DFT results

DFT-r2SCAN gives Sc₂MgPd intermetallic in P4/mmm a number of electrons outside the atoms per formula unit of 0.86.